[DLPNO-CCSD(T)/CBS//B3LYP-D4 plus ωB97M-V/SMD solvation] Ge–O bond cleavage in Ge(OH)₃-OSiH₃, a cluster model of oxidized SiGe, via acidic hydrolysis with H₃O⁺ in aqueous solution, no extra explicit waters, [etchant] = 1 mol/L, by an associative mechanism (remark: this method missed its lab check; with so few waters the separated reactants lie too high, so the etchant seems too reactive): Gibbs energy of the reactant complex relative to the separated reactants (25 °C) = 1.9 kJ/mol, Gibbs energy of the first transition state relative to the separated reactants (Ge-O forms and H transfer, 25 °C) = 59.6 kJ/mol, Gibbs energy of the intermediate relative to the separated reactants (adduct, 25 °C) = 21.2 kJ/mol, Gibbs energy of the product complex relative to the separated reactants (25 °C) = 22.7 kJ/mol
[HSE06 on r²SCAN+rVV10 geometries] bilayer MgBr₂ stacked AbC AcB with one layer rotated in plane by 180°, sites labeled bottom to top, uppercase for anions and lowercase for cations (remark: not checked against measurements): mean electrostatic potential at the upper layer's atoms minus the lower's = -3.9 mV